First-principles data

Nd2Co2Al in Immm (at 5 GPa) was studied in SOGGA (remark: doubtful: the average over energy may be far from the value at the Fermi level itself, and can even change the other way), where its density of states within about 0.2 eV of the Fermi energy equals 2.902 states/eV per atom.
Within DFT (PBEsol), TiVN₂ in R3̄m, no. 166 (+2.4% uniaxial deformation along [112̄0], cell otherwise fixed) is found to have a density of states within about 0.2 eV of the Fermi energy of 0.553 states/eV per atom, a mean magnitude of the group velocity on the Fermi surface of 4.576 10⁵ m/s, an energy difference ΔE with respect to the unstrained lattice of 8.619 meV per atom and a uniaxial normal stress (compression negative) of 12.72 GPa.